DFT results

Crystal  Space group  System  measured  Method  Result
AgGaGeSe4  I-4  -  AgGaGeSe4 (tetragonal, I-42d): density = 5.389 g/cm³ (calculated from X-ray cell)  r2SCAN+rVV10  crystallographic density Dx 5.29 g cm⁻³; energy relative to competing phases -6 meV/atom; energy of cohesion 3.44 eV atom⁻¹
GeH2Br2  P21  -  -  rev-vdW-DF2  crystallographic density Dx 3.52 g cm⁻³
MnCrO4  P21/c  -  -  PBE+U  crystallographic density Dx 4.86 g cm⁻³; total density of states (TDOS) at EF 0.07 per eV per atom
Li3Fe2O5  C2/m  -  -  r2SCAN+U  crystallographic density Dx 4.08 g cm⁻³; energy relative to competing phases 24 meV/atom; total density of states (TDOS) at EF 0.12 per eV per atom
LiVF3  R3c  -  -  r2SCAN+U  crystallographic density Dx 3.51 g cm⁻³; energy relative to competing phases 23 meV/atom
BaV2O5(OH)  P1  -  -  r2SCAN+U  crystallographic density Dx 3.89 g cm⁻³; energy relative to competing phases 56 meV/atom
Lu2Se3  P21/m  -  -  PBEsol  crystallographic density Dx 8.13 g cm⁻³
CsFeO2  Ima2  -  -  r2SCAN+U  crystallographic density Dx 4.93 g cm⁻³; energy relative to competing phases -106 meV/atom
LiBaPdSi  P4/nmm  -  -  r2SCAN  crystallographic density Dx 4.07 g cm⁻³; energy of cohesion 3.55 eV atom⁻¹; total density of states (TDOS) at EF 0.61 per eV per atom
LiCaSbO4  P2/m  -  -  r2SCAN  crystallographic density Dx 4.64 g cm⁻³; energy relative to competing phases 55 meV/atom; energy of cohesion 4.77 eV atom⁻¹
WN  Pm-3m  no spin  WN (phase not stated): density = 15940 kg/m³  r2SCAN  crystallographic density Dx 14.29 g cm⁻³; energy of cohesion 6.86 eV atom⁻¹; total density of states (TDOS) at EF 0.26 per eV per atom
K2Mn5Sb4  P-4m2  -  -  r2SCAN  crystallographic density Dx 4.58 g cm⁻³; energy relative to competing phases 36 meV/atom; energy of cohesion 2.91 eV atom⁻¹
RbMnCrSe2  Cccm  -  -  r2SCAN  crystallographic density Dx 4.66 g cm⁻³; energy relative to competing phases 32 meV/atom; energy of cohesion 3.49 eV atom⁻¹
1T-NbSe2  P-3m1  -  NbSe2 (P63/mmc): density = 6.28 g/cm³  r2SCAN+rVV10  crystallographic density Dx 6.30 g cm⁻³; energy relative to competing phases 46 meV/atom; energy of cohesion 5.02 eV atom⁻¹; total density of states (TDOS) at EF 0.60 per eV per atom
LuYN2  R-3m  -  -  r2SCAN  crystallographic density Dx 8.68 g cm⁻³; energy relative to competing phases 8 meV/atom; energy of cohesion 6.51 eV atom⁻¹
AgBiS2  R-3m  -  AgBiS2 (phase not stated): density = 7.02 g/cm³ (300 K, X-ray density)  r2SCAN+rVV10  crystallographic density Dx 7.24 g cm⁻³; energy relative to competing phases -3 meV/atom; energy of cohesion 3.30 eV atom⁻¹